{"formula": "hydroxylated anatase TiO2(001), with 4.7 terminal OH per nm²", "case": "recoil ejection of H from the surface, single trajectory, topmost H bonded to 1 surface O atom and given 5.955 eV of kinetic energy along the outward normal, 1.28 nm² supercell, T = 0 K", "xc": "r2SCAN molecular dynamics", "height gained by the hydrogen atom after 1.71 fs [angstrom]": 0.53, "height gained by the hydrogen atom after 4.1 fs [angstrom]": 1.03, "height gained by the hydrogen atom after 8.46 fs [angstrom]": 1.55, "height gained by the hydrogen atom after 15.19 fs [angstrom]": 2.03}
{"formula": "clean W(110) surface after addition of 1.2 H/nm²", "case": "recoil ejection of H from the surface, 0.85 nm² slab at 0 K, outermost H with 3 bonds to substrate W, launched at 3.276 eV along the outward normal, single run", "xc": "r2SCAN molecular dynamics", "height gained by the hydrogen atom after 2.21 fs [angstrom]": 0.54, "height gained by the hydrogen atom after 4.79 fs [angstrom]": 1.07, "height gained by the hydrogen atom after 8.27 fs [angstrom]": 1.58, "height gained by the hydrogen atom after 12.52 fs [angstrom]": 2.01, "height gained by the hydrogen atom after 19.65 fs [angstrom]": 2.51}